First-principles data

r²SCAN gives AsLaNiPRh (P4/nmm) a N(E<sub>F</sub>) of 0.31 per eV per atom.
r²SCAN predicts that kesterite-type Cu<sub>2</sub>S<sub>4</sub>SnZn has a m<sub>e</sub>* (DOS) of 0.13 m₀, a CB effective density of states at 300 K of 1.1e+18 per cm³, an energy separation to the next conduction band of 1.58 eV, a valence-band hole effective mass of 0.85 m₀, a DOS effective mass m*<sub>DOS</sub> (holes) of 1.1 m₀ and an effective density of states for holes at T = 300 K of 3e+19 per cm³.
r2SCAN+rVV10 gives Br<sub>8</sub>Ga<sub>2</sub>Mg (C2/m) an average volume per atom of 30.6 Å3/atom.
r²SCAN gives C<sub>5</sub>Zr<sub>6</sub> (P3<sub>1</sub>12) a mean Bader effective charge Q<sub>B</sub> of Zr of 1.76 e and a mean Bader effective charge Q<sub>B</sub> of C of -2.11 e.
r²SCAN predicts that Ir<sub>2</sub>MnNi<sub>6</sub> (P-1) has a mean Bader basin volume V<sub>Bader</sub> of Mn of 9.6 Å³, a mean Bader basin volume V<sub>Bader</sub> of Ni of 10.7 Å³ and a mean Bader basin volume V<sub>Bader</sub> of Ir of 16.2 Å³.
r²SCAN gives La<sub>6</sub>NPtRh<sub>2</sub> (R3) a real relative permittivity (n² − k²) at 633 nm of 1.3 and a dielectric loss factor ε″ at 633 nm wavelength of 14.
r2SCAN+rVV10 gives Hg3CdCl8 (R-3m) an effective mass of holes in the a–b plane of 2.7 m₀ and a m<sub>h</sub>* along c of 1.6 m₀.
r²SCAN gives BiIn<sub>2</sub>Mg<sub>8</sub> (C2/m) a nearest-neighbour Mg–In distance of 3.09 Å and a nearest-neighbour Mg–Bi distance of 3.21 Å.
HSE predicts that Na4MoO2N2 (P-1) has a calculated electronic band gap of 3.49 eV.
r²SCAN predicts that AlBaGa<sub>2</sub>Ge (Imm2) has a Ba 5d PDOS at E<sub>F</sub> (states/eV/Ba atom) of 0.28, a Ga 4s PDOS at E<sub>F</sub> (states/eV/Ga atom) of 0.067, a Ga 4p PDOS at E<sub>F</sub> (states/eV/Ga atom) of 0.17, an Al 3p PDOS at E<sub>F</sub> (states/eV/Al atom) of 0.18, a Ge 4s PDOS at E<sub>F</sub> (states/eV/Ge atom) of 0.067 and a Ge 4p PDOS at E<sub>F</sub> (states/eV/Ge atom) of 0.15.
r²SCAN predicts that La2GaAl3 (Fmmm) has a heat of formation of -0.60 eV atom⁻¹.
r²SCAN gives YZnAl2 (Cmcm) a heat of formation of -0.47 eV atom⁻¹.
r²SCAN predicts that AlMg<sub>6</sub>Zn<sub>5</sub> (Cmmm) has a bare plasma frequency ω<sub>pl</sub> of 7.82 eV, an RMS Fermi velocity of 11.9 ×10⁵ m/s, a bulk resistivity × electron mean free path of 10.1 ×10⁻¹⁶ Ω m², a lowest Drude plasma frequency of 7.49 eV, a Drude plasma energy (maximum over directions) of 8.02 eV and a resistivity scaling figure of merit ρλ for the best axis of 9.71 ×10⁻¹⁶ Ω m².
r²SCAN gives OPTi<sub>3</sub> (Cmcm) a spectral extent of optical hyperbolicity of 0.00 eV and an interband ε<sub>2</sub> averaged over 800–2500 nm of 39.
r2SCAN+rVV10 gives C<sub>12</sub>H<sub>10</sub>Eu<sub>2</sub>O<sub>16</sub> (P-1) an E<sub>VBM</sub> − E<sub>VBM</sub>(opposite spin) of 0.07 eV and an opposite-spin conduction band edge above the CBM of 3.17 eV.
r2SCAN+rVV10 predicts that C<sub>16</sub>H<sub>13</sub>IN<sub>2</sub>S (P-1) has an EFG V<sub>zz</sub> (S) of 18.9 ×10²¹ V/m², a S-site field-gradient asymmetry parameter of 0.96, a magnitude of the S quadrupole coupling constant of 31.7 MHz, a position of the highest-frequency peak in the sulfur NQR spectrum of 18.1 MHz, an EFG V<sub>zz</sub> (I) of -2.05 ×10²¹ V/m² and an I-site field-gradient asymmetry parameter of 0.52.
r2SCAN+rVV10 gives Br<sub>8</sub>Rb<sub>2</sub>Zr (C2/m) a calculated electronic band gap of 2.11 eV.
r²SCAN predicts that Au<sub>2</sub>Pd<sub>5</sub>Zn<sub>2</sub> (C2/m) has a mean Bader basin volume V<sub>Bader</sub> of Pd of 15.6 Å³, a mean Bader basin volume V<sub>Bader</sub> of Au of 18.0 Å³ and a mean Bader basin volume V<sub>Bader</sub> of Zn of 11.0 Å³.
r2SCAN+rVV10 gives C<sub>22</sub>H<sub>26</sub>Br<sub>2</sub>CuN<sub>2</sub>O<sub>4</sub> (P-1) a mean Bader basin volume V<sub>Bader</sub> of N of 11.6 Å³, a mean Bader basin volume V<sub>Bader</sub> of H of 6.2 Å³, a mean Bader basin volume V<sub>Bader</sub> of Cu of 11.0 Å³, a mean Bader basin volume V<sub>Bader</sub> of C of 9.4 Å³, a mean Bader basin volume V<sub>Bader</sub> of O of 15.3 Å³ and a mean Bader basin volume V<sub>Bader</sub> of Br of 33.6 Å³.
r²SCAN gives IrO<sub>6</sub>SiSr (P312) a Θ<sub>CW</sub> of -366 K.
r²SCAN gives Sr2In7Sn (P-4m2) a density of states at the Fermi energy including spin-orbit interaction of 0.26 per eV per atom.
r²SCAN gives Co<sub>2</sub>Pd (Pnma) an elastic stiffness C11 of 274 GPa, an elastic stiffness C12 of 139 GPa, an elastic stiffness C13 of 158 GPa, an elastic stiffness C22 of 331 GPa, an elastic stiffness C23 of 110 GPa and an elastic stiffness C33 of 313 GPa.
r²SCAN predicts that K<sub>2</sub>MgMo<sub>2</sub>O<sub>8</sub>·2H<sub>2</sub>O (P-1) has a bulk modulus B of 38 GPa.
r²SCAN predicts that Ca<sub>3</sub>O<sub>18</sub>Sc<sub>2</sub>Se<sub>6</sub> (R-3c) has a heat of formation of -2.00 eV atom⁻¹.